| Crystal | Case | Theory | Remark | Result |
|---|---|---|---|---|
| amorphous InGaZnO4 | O atom (neighbours Zn at 1.86 Å (which has 3 O), Ga at 1.87 Å (4 O), Ga at 1.91 Å (4 O); 2.46 Å from the defect) at an O vacancy (charge 0; the missing O was bonded to 2 Ga and 2 Zn; nearest metals Ga at 1.4 Å, Zn at 1.6 Å, Zn at 2.3 Å, Ga at 2.4 Å and Zn at 3.5 Å), 1 eV broadening, energy scale calibrated to ZnO's measured peak | LAK with a full core hole on r2SCAN geometries | such values missed their lab check; a learned potential made the glass | leading-edge position of the O K-edge XAS at σ_abs = 0.25 Mb 532.59 eV; centre of gravity of the oxygen K-edge X-ray absorption spectrum over 528–548 eV 538.78 eV; energy of the 1st of 4 peaks in the oxygen K-edge X-ray absorption spectrum 533.9 eV; energy position of oxygen K-edge XANES peak 2 of 4 535.7 eV; energy of the 3rd of 4 peaks in the O K-edge XAS spectrum 539.7 eV; oxygen K-edge absorption peak energy (4th of 4 peaks) 544.1 eV |
| amorphous SiO2 surface with an OH density of 4.1 nm⁻² | reaction O-H* + Ru(EtCp)2 → O-Ru(EtCp)* + EtCpH (Ru(EtCp)2 = bis(ethylcyclopentadienyl)ruthenium) at a full inhibitor layer of 1,2,4-triazole (bound by triazole + OH* → C2H2N3* + H2O; 3.4 per nm²), less one molecule per cell,, 1.45 nm² cell | optB88-vdW//r2SCAN+rVV10 | not checked against measurements; one patch of a glass that a learned potential made; the slab has a lower form | transition-state energy relative to the separated reactants 0.84 eV; ΔE‡ (from the adsorbed state) 2.02 eV; reaction energy from the separated reactants to the adsorbed products -0.06 eV; ΔE_rxn (separated reactants → separated products) 1.42 eV |